{"compound": "dissociative electron ionisation of isolated CF₃CF₂CHF₂ (products: C₂F₅, CHF₂⁺, 2 e⁻)", "system": "parent molecule: 1,1,1,2,2,3,3-heptafluoropropane", "method": "PBE0-D3(BJ)//ωB97X-D3(BJ)", "0 K thermochemical threshold energy [eV]": 12.44}
{"compound": "gas-phase CoOBr₂ fragmenting into CoOBr and atomic bromine", "method": "B2GP-PLYP-D3(BJ)//ωB97X-D3(BJ)", "remark": "not checked against measurements; the double hybrid and the other functionals disagree", "bond dissociation energy (BDE) at 0 K [eV]": 0.35}
{"compound": "transition structure for gas-phase silyl-group transfer between SiH₃Cl and SiH₄ to form Si₂H₆ and HCl", "system": "reaction path with 2S+1 = 1", "method": "ωB97X-D3(BJ)", "length of the breaking Si–Cl bond [Å]": 2.63, "Mayer bond order of the scissile silicon–chlorine bond": 0.43, "length of the breaking H–Si bond [Å]": 1.74, "Mayer bond order of the scissile hydrogen–silicon bond": 0.34, "forming Si-Si bond distance [Å]": 2.54, "forming Si···Si Mayer bond order": 0.56}
{"compound": "wurtzite AlN with 33.3% Sc on the cation sublattice, the Sc atoms occupying only every other basal plane", "system": "no applied stress or strain, modeled with an Al₃₂Sc₁₆N₄₈ cell", "method": "r2SCAN", "low-frequency dielectric constant for E ⊥ c, clamped cell": 9.65, "static dielectric constant parallel to c at constant strain, ε∥^S": 11.44}
{"compound": "cubic Si", "space_group": "Fd3̄m", "system": "copper interstitial at an intrinsic-type stacking fault with (111) fault plane, +1 charge state, referenced to its preferred site in the bulk", "method": "PBEsol on rescaled r2SCAN geometries (VASP)", "remark": "not checked against measurements", "E_seg (0.0 Å from the fault midplane, coordinated by 6 Si) [eV]": 0.009}
{"compound": "ZnO (hexagonal, P63mc) with 2.78% Zr occupancy on the Zn site (1.2×10²¹ cm⁻³)", "system": "non-SOC calculation, ordered array of neutral impurities, host at its undoped r2SCAN lattice constants", "method": "LAK on r2SCAN geometries", "remark": "not checked against measurements", "band velocity at the Fermi surface normalized to the undoped band's (corrected for the dopant array's band folding)": 0.98, "spectral weight of the unfolded band at the Fermi surface [%]": 96, "Zr-derived fraction of the band at the Fermi level EF [%]": 1.3, "percentage contribution of the replaced atom to the undoped band at the Fermi level [%]": 1.2}
{"compound": "the reaction RuO3(OH)* → RuO3* + OH* on Ru(0001)", "method": "harmonic transition-state theory on rev-vdW-DF2", "remark": "this method missed its lab check on barriers", "log10 of the forward rate constant in s⁻¹ at 200 °C": 11.9, "log10 of the forward rate constant in s⁻¹ at 300 °C": 12.1, "log10 of the forward rate constant in s⁻¹ at 400 °C": 12.3, "log10 of the reverse rate coefficient in s⁻¹ per surface site at 300 °C, for unit coverages of the reacting species": 8.0}
{"compound": "freestanding HfO₂ membrane with (001) faces and 8 cation layers, derived from the polar oIII polymorph (Pca2_1)", "system": "polarized along c, with OH⁻ and H⁺ bound to the positive and negative surfaces respectively, each at a coverage of 1 per 26 Å²", "method": "r2SCAN+rVV10", "remark": "not checked against measurements", "avg. bond length (cation layer no. 1 from the +P surface) [Å]": 2.078, "avg. bond length (cation layer no. 2 from the +P surface) [Å]": 2.133, "avg. bond length (cation layer no. 3 from the +P surface) [Å]": 2.131, "avg. bond length (cation layer no. 4 from the +P surface) [Å]": 2.131, "avg. bond length (cation layer no. 5 from the +P surface) [Å]": 2.131, "avg. bond length (cation layer no. 6 from the +P surface) [Å]": 2.131}